{"compound": "Pb2Ta2O7", "space_group": "Ima2", "method": "HSE06 hybrid DFT", "calculated least direct gap [eV]": 3.65, "calculated band gap with spin-orbit coupling [eV]": 3.35}